Simulation summary

Within r2SCAN, orthorhombic CoRhAs2 (space group Pmn2_1, #31) is found to have an average nearest-neighbor distance around Co (CN = 10) of 2.632 angstrom.